{"compound": "Mn", "space_group": "R-3m, rhombohedral", "method": "optPBE-vdW", "density of states within about 0.2 eV of the Fermi level [states/eV per atom]": 1.408, "mean Fermi velocity [10⁵ m/s]": 2.970}
{"compound": "(101) YTi2S4I surface", "space_group": "P4/mmm, tetragonal", "system": "4.1 Å thick", "method": "DFT (LDA)", "density of states within about 0.2 eV of the Fermi level [states/eV per atom]": 0.909}
{"compound": "LaAg2Si2", "space_group": "I4/mmm, tetragonal", "method": "DFT (r2SCAN)", "density of states within about 0.2 eV of the Fermi level [states/eV per atom]": 0.247}
{"compound": "(001) Pt6Ni5P surface", "space_group": "Immm, orthorhombic", "system": "5.7 Å thick", "method": "DFT (r2SCAN)", "density of states within about 0.2 eV of the Fermi level [states/eV per atom]": 0.977, "spin polarisation near the Fermi level [%]": -58.00, "largest spin moment on one atom [μB]": 1.142}
{"compound": "(010) RhNiCu2 surface", "space_group": "C2/m, monoclinic", "system": "7.7 Å thick", "method": "BLYP", "density of states within about 0.2 eV of the Fermi level [states/eV per atom]": 1.253, "spin polarisation near the Fermi level [%]": -30.05, "largest spin moment on one atom [μB]": 0.617}
{"compound": "(001) ScZr2P surface", "space_group": "Cmcm, orthorhombic", "system": "12.5 Å thick", "method": "hybrid DFT (HSE06)", "density of states within about 0.2 eV of the Fermi level [states/eV per atom]": 0.664}
{"compound": "(010) Ca3Zn surface", "space_group": "Pnma, orthorhombic", "system": "14.9 Å thick", "method": "hybrid DFT (HSE06)", "density of states within about 0.2 eV of the Fermi level [states/eV per atom]": 0.833}
{"compound": "(100) Mg3ZnGa4 surface", "space_group": "Immm, orthorhombic", "system": "7.5 Å thick", "method": "hybrid DFT (HSE06)", "remark": "doubtful", "density of states within about 0.2 eV of the Fermi level [states/eV per atom]": 0.314}
{"compound": "(010) VRh5 surface", "space_group": "Cmmm, orthorhombic", "system": "11.2 Å thick", "method": "r2SCAN+SOC", "density of states within about 0.2 eV of the Fermi level [states/eV per atom]": 0.944}
{"compound": "CoNiCu4", "space_group": "P3m1, trigonal", "method": "BEEF-vdW", "density of states within about 0.2 eV of the Fermi level [states/eV per atom]": 0.710, "spin polarisation near the Fermi level [%]": -55.77, "largest spin moment on one atom [μB]": 1.620}
{"compound": "SrZnGa2", "space_group": "Cmcm, orthorhombic", "method": "BEEF-vdW", "density of states within about 0.2 eV of the Fermi level [states/eV per atom]": 0.364}
{"compound": "Au2Bi3", "space_group": "P63/mmc, hexagonal", "method": "hybrid DFT (HSE06)", "remark": "doubtful", "density of states within about 0.2 eV of the Fermi level [states/eV per atom]": 0.407}
{"compound": "MgPt3Ga3", "space_group": "R-3", "system": "(10-11) surface, 11.0 Å film", "method": "r2SCAN+SOC", "density of states within about 0.2 eV of the Fermi level [states/eV per atom]": 0.297}
{"compound": "(11-20) YZrPSe surface", "space_group": "R3m, rhombohedral", "system": "5.7 Å thick", "method": "DFT (PBEsol)", "density of states within about 0.2 eV of the Fermi level [states/eV per atom]": 0.551}
{"compound": "Y3NiIn2Ga3", "space_group": "P-62m", "system": "(10-10) surface, 18.4 Å film", "method": "BEEF-vdW", "density of states within about 0.2 eV of the Fermi level [states/eV per atom]": 0.514}
{"compound": "Ca3Mg2In2", "space_group": "Immm, orthorhombic", "method": "mBEEF", "density of states within about 0.2 eV of the Fermi level [states/eV per atom]": 0.450}
{"compound": "Ag3Cu4", "space_group": "Cm, monoclinic", "method": "DFT (PBEsol)", "density of states within about 0.2 eV of the Fermi level [states/eV per atom]": 0.264}
{"compound": "WReS4", "space_group": "Pmmn", "system": "sheet, 3 layers", "method": "HSEsol", "density of states within about 0.2 eV of the Fermi level [states/eV per atom]": 0.353}
{"compound": "(010) HfCoSi surface", "space_group": "Pnma, orthorhombic", "system": "5.7 Å thick", "method": "vdW-DF-C09", "density of states within about 0.2 eV of the Fermi level [states/eV per atom]": 0.655}
{"compound": "Y2ScCu3", "space_group": "P4/mmm, tetragonal", "method": "SG4", "density of states within about 0.2 eV of the Fermi level [states/eV per atom]": 0.622}
{"compound": "(10-10) Sr2Ag3In6 surface", "space_group": "P-62m, hexagonal", "system": "21.9 Å thick", "method": "DFT (r2SCAN)", "remark": "doubtful", "density of states within about 0.2 eV of the Fermi level [states/eV per atom]": 0.355}
{"compound": "PtAg5", "space_group": "P-62m", "method": "DFT (LDA)", "density of states within about 0.2 eV of the Fermi level [states/eV per atom]": 0.297}
{"compound": "(110) Mg5Hf3 surface", "space_group": "P4/mmm, tetragonal", "system": "8.8 Å thick", "method": "hybrid DFT (HSE06)", "density of states within about 0.2 eV of the Fermi level [states/eV per atom]": 0.529}
{"compound": "WMoIrAg", "system": "(001)-oriented slab, roughly 10 angstroms thick, using the ordered phase's crystallographic axes", "method": "TM", "density of states within about 0.2 eV of the Fermi level [states/eV per atom]": 0.984}